DFT results

According to LAK ΔSCF on r²SCAN geometries, the O atom (of those within 4 Å) whose 1s level changes most at an O vacancy (charge 0) in a-InGaZnO4 (cooling rate 270 K/ps) (remark: not checked against measurements; a learned potential made the glass; some sites may ionize in a larger cell; some sites aren't minima in HSE06; some sites include a lasting rearrangement of the glass) has an average O 1s binding energy shift of 32 sites with respect to the O average in the defect-free film of -0.08 eV, an O 1s chemical shift with respect to the average O 1s binding energy in the defect-free film, lowest of 32 sites of -1.04 eV, an O 1s binding energy minus its mean over O atoms in the defect-free film, highest of 32 sites of 0.71 eV, a 1σ scatter in ΔE_B(O 1s) over 32 sites of 0.46 eV, a mean core-level binding-energy shift ΔE_B of O 1s (3 sites bonded to 2 Ga and 1 Zn, zero at the O average of the defect-free film) of 0.18 eV and a site-averaged O 1s CLS in 2 In + 1 Ga + 1 Zn coordination (3 sites, site BE minus mean O BE in the defect-free film) of -0.16 eV.